Ni7Si8 in P2/m
functional: DFT (r2SCAN)
nearest neighbours (Ni–Si): 2.28 Å
nearest neighbours (Ni–Ni): 2.35 Å

lead bromide chloride in R-3m
functional: r²SCAN+rVV10
nearest neighbours (Pb–Cl): 2.92 Å
nearest neighbours (Pb–Br): 3.04 Å

Mn3Na2PuS6 in C2/m
functional: DFT (r2SCAN)
nearest neighbours (Mn–S): 2.55 Å
nearest neighbours (Pu–S): 2.70 Å
nearest neighbours (Na–S): 2.79 Å

HfTi2Ga4 in I4/mmm
functional: DFT (r2SCAN)
nearest neighbours (Ga–Ga): 2.54 Å
nearest neighbours (Ti–Ga): 2.71 Å
nearest neighbours (Hf–Ga): 2.80 Å

AmNi4O8 in C2/m
functional: r²SCAN+U
nearest neighbours (Ni–O): 1.87 Å
nearest neighbours (Am–O): 2.23 Å

Bi2Hf6Zn in P-62m
functional: DFT (r2SCAN)
nearest neighbours (Hf–Zn): 2.65 Å
nearest neighbours (Hf–Bi): 2.99 Å

Ge4La3Ni2Pt2 in Immm
functional: DFT (r2SCAN)
nearest neighbours (Ni–Ge): 2.38 Å
nearest neighbours (Pt–Ge): 2.48 Å
nearest neighbours (La–Ni): 3.21 Å
nearest neighbours (La–Pt): 3.25 Å

Cl5KNaY in C2/c
functional: r²SCAN+rVV10
nearest neighbours (Na–Cl): 2.60 Å
nearest neighbours (Y–Cl): 2.61 Å
nearest neighbours (K–Cl): 3.05 Å

Ag5Cu3O16P4 in C2/c
functional: DFT (r2SCAN)
nearest neighbours (P–O): 1.52 Å
nearest neighbours (Cu–O): 1.91 Å
nearest neighbours (Ag–O): 2.21 Å

Ge2La3Pd4Si2 in Immm
functional: DFT (r2SCAN)
nearest neighbours (Si–Si): 2.41 Å
nearest neighbours (Pd–Si): 2.45 Å
nearest neighbours (Pd–Ge): 2.52 Å
nearest neighbours (La–Pd): 3.18 Å
nearest neighbours (La–Si): 3.26 Å

antiperovskite AlCLu3 in Pm-3m
functional: DFT (r2SCAN)
nearest neighbours (Lu–C): 2.36 Å
nearest neighbours (Lu–Al): 3.34 Å

Cs3MoO8Re in R3m
functional: DFT (r2SCAN)
nearest neighbours (Re–O): 1.72 Å
nearest neighbours (Mo–O): 1.77 Å
nearest neighbours (Cs–O): 3.00 Å

Hf3NZn in Cmcm
functional: DFT (r2SCAN)
nearest neighbours (Hf–N): 2.24 Å
nearest neighbours (Hf–Zn): 2.77 Å

TlCaVCl6 in P312
functional: r²SCAN+U+rVV10
nearest neighbours (V–Cl): 2.40 Å
nearest neighbours (Ca–Cl): 2.72 Å
nearest neighbours (Tl–Cl): 3.14 Å

AgFrPuS3 in Cmcm
functional: r²SCAN+rVV10
nearest neighbours (Ag–S): 2.47 Å
nearest neighbours (Pu–S): 2.73 Å
nearest neighbours (Fr–S): 3.56 Å

C14H12CdN6O2S2 in P2_1/c
functional: r²SCAN+rVV10
nearest neighbours (N–H): 1.01 Å
nearest neighbours (C–H): 1.08 Å
nearest neighbours (C–N): 1.17 Å
nearest neighbours (C–O): 1.24 Å
nearest neighbours (C–C): 1.38 Å
nearest neighbours (C–S): 1.63 Å